Simulation summary

VCu₂TeS₃ (space group #8) by r2SCAN meta-GGA (remark: doubtful: it includes the strain energy of another functional's geometry) -> mixing enthalpy with respect to P4̄2m Cu₂VS₄ and P4̄2m Cu₂VTe₄ -14.04 meV per atom